First-principles data

With hybrid DFT (HSE06), we obtain for plutonyl sulfate (PuO2(SO4)) [P2_1/c] a computed direct band gap of 3.04 eV.